DFT results

* amorphous In-Ga-Zn-O (In:Ga:Zn = 2:1:1), O atom (bonded to 4 In; 2.75 Å from the defect) at interstitial H (charge +1; as a hydroxyl; nearest metals Zn at 2.6 Å, In at 2.7 Å, In at 3.0 Å, In at 3.0 Å and In at 3.0 Å): HSE06 on r2SCAN geometries (remark: such values missed their lab check; a learned potential made the glass; includes a lasting rearrangement of the glass) ¹⁷O quadrupole coupling C_Q (eQV_zz/h) -2.85 MHz
* amorphous In-Ga-Zn-O (In:Ga:Zn = 1:3:2), O atom (bonded to 1 In and 2 Ga; 3.60 Å from the defect) at an O vacancy with one H 2.2 Å away (charge -1; as H on metal; the missing O was bonded to 3 Ga; the metals nearest to the vacant site are Ga at 1.6 Å, Ga at 1.6 Å, Ga at 2.5 Å, Ga at 3.2 Å and Ga at 3.3 Å): HSE06 on r2SCAN geometries (remark: such values missed their lab check; a learned potential made the glass; metals trap two of the electrons, and in HSE06 such forms are almost never as stable as charge +1) ¹⁷O quadrupole coupling C_Q (eQV_zz/h) 5.26 MHz
* amorphous In-Zn-O with In:Zn = 5:1, O atom (bonded to 4 In at 2.10 to 2.40 Å), undefected host, quenched structure no. 3: r2SCAN with semicore states (remark: such values missed their lab check; a learned potential made the glass) ¹⁷O quadrupole coupling C_Q (eQV_zz/h) -2.36 MHz
* amorphous In-Ga-Zn-O (In:Ga:Zn = 3:2:1), O atom (bonded to 1 In, 2 Ga and 1 Zn; 3.92 Å from the defect) at interstitial H (charge -1; as a hydroxyl; nearest metals In at 2.6 Å, Zn at 2.6 Å, In at 2.7 Å, Ga at 2.8 Å and Ga at 3.0 Å): LAK on r2SCAN geometries (remark: such values missed their lab check; a learned potential made the glass; it may ionize in a larger cell; metals trap two of the electrons, and in HSE06 such forms are almost never as stable as charge +1) ¹⁷O quadrupole coupling C_Q (eQV_zz/h) -2.46 MHz